{"compound": "Mg2Sn2PAs3", "space_group": "C2, monoclinic", "method": "optB86b-vdW", "electron effective mass m* [m0]": 0.07}